Simulation summary

- K6ZnBi5 (space group Pmmn): r²SCAN+rVV10 volume 40 Å³/atom
- scandium germanide Sc3Ge (space group Pm-3m): r2SCAN meta-GGA volume 21 Å³/atom